First-principles data

reaction Zr(CH3O)(MeCp)(CH3)* → Zr(MeCp)(CH3)* + CH3O* on Si-terminated ZrSi2(021) (axes c < a < b) / optB88-vdW//rev-vdW-DF2 (remark: the same calculation in rev-vdW-DF2 missed its lab check) / activation barrier from the adsorbed reactant 0.76 eV
dissociation of adsorbed SiCl₂CH₃ into adsorbed CH₃ and SiCl₂ on Ni/Si-terminated NiSi(010) (lattice parameters b < a < c) / RPBE//rev-vdW-DF2 / activation barrier from the adsorbed reactant 1.06 eV
reaction Ru(dmbd)(CO)3* → Ru(CH3C(CH2)C(CH2)CH2)(CO)3* + H* on Ru(10-15), dmbd: 2,3-dimethylbutadiene / RPBE//rev-vdW-DF2 (remark: it probably has a faster way to split) / activation barrier from the adsorbed reactant 0.64 eV / energy of the transition state relative to the gas-phase reactant -1.25 eV
surface step RhO(acac)* → RhO* + acac* on the Rh(100) surface, acac: acetylacetonate / optB88-vdW//rev-vdW-DF2 (remark: the same calculation in rev-vdW-DF2 missed its lab check) / activation barrier from the adsorbed reactant 0.75 eV
dissociation of adsorbed HCOOH into adsorbed COOH and H on Ir(211) at an EtCp precoverage of 1.6 nm⁻², supercell area of 1.82 nm² / optB88-vdW//rev-vdW-DF2 (remark: the same calculation in rev-vdW-DF2 missed its lab check on clean surfaces' barriers) / activation barrier from the adsorbed reactant 0.37 eV / reverse activation barrier from the separately adsorbed products 1.34 eV
MoO₂I₂* → MoOI₂* + O* on Mo(110) precovered with 7.1 CH₃/nm², supercell area of 1.12 nm² / r2SCAN+rVV10//rev-vdW-DF2 (remark: the same calculation in rev-vdW-DF2 missed its lab check on clean surfaces' barriers; the saddle has no imaginary mode on a rigid slab) / activation barrier from the adsorbed reactant 0.66 eV / energy of the transition state relative to the gas-phase reactant -3.31 eV / energy of the transition state less that on the clean surface, both relative to the gas 3.25 eV
bond-breaking step that turns adsorbed AlH(CH₃)F into adsorbed AlH(CH₃) plus fluorine adatom on Al/Ru-terminated RuAl(110) / rev-vdW-DF2 (remark: this method missed its lab check; the top lies below the separated reactants or products) / activation barrier from the adsorbed reactant 0.44 eV / energy of the transition state relative to the gas-phase reactant -2.34 eV
reaction SiH₄* → SiH₃* + H* on Si-terminated NiSi₂(111) precovered with 5.2 CH₂CHCH₂ per nm², supercell area of 1.15 nm² / r2SCAN+rVV10//rev-vdW-DF2 (remark: the same calculation in rev-vdW-DF2 missed its lab check on clean surfaces' barriers; the surface itself rearranges; the layer has a lower arrangement that the search missed; the search may have missed a lower arrangement of the layer) / activation barrier from the adsorbed reactant 1.38 eV / reverse activation barrier from the separately adsorbed products 2.24 eV
reaction Co(acac)2* → Co(CH3C(O)CHC(CH2)O)(acac)* + H* on Si-terminated CoSi2(111) precovered with 5.4 Cl per nm², 1.49 nm² cell, acac: acetylacetonate / optB88-vdW//rev-vdW-DF2 (remark: the same calculation in rev-vdW-DF2 missed its lab check on clean surfaces' barriers) / activation barrier from the adsorbed reactant 0.90 eV / energy of the transition state relative to the gas-phase reactant -1.97 eV